- Ge1 N2 S1 Si1 (Cm): DFT-PBE average distance from S to its 2 nearest neighbors 2.187 Å
- ordered SiSe1.5S0.5 (C2): DFT-PBE average distance from S to its 2 nearest neighbors 2.163 Å, average distance from Se to its 2 nearest neighbors 2.309 Å
- Al1 Cs1 O1 S1 (Imma): DFT-PBE average distance from S to its 2 nearest neighbors 2.293 Å
- monoclinic Ga2S3 (Cc): DFT-PBE average distance from S to its 2 nearest neighbors 2.323 Å
- ordered SiSe0.5S1.5 (C2): DFT-PBE average distance from S to its 2 nearest neighbors 2.157 Å, average distance from Se to its 2 nearest neighbors 2.300 Å
- Ca2 Ir2 O1 S5 (Amm2): DFT-PBE average distance from S to its 2 nearest neighbors 2.394 Å
- In4Te5S (Cm): DFT-PBEsol average distance from S to its 2 nearest neighbors 2.427 Å, average distance from Te to its 2 nearest neighbors 2.809 Å